We ran HSE on the F_Se substitution with a neighbouring V_Se on the far side of free-standing 1L 2H-WSe₂ (remark: such sites, shapes and spins missed their lab check) and found that its net spin moment (charge -1) is 0.0 μB, its distance from the F atom to its nearest neighbour, W (charge -1) is 2.16 Å and its Bader charge of the F atom (charge -1) is -0.74 e.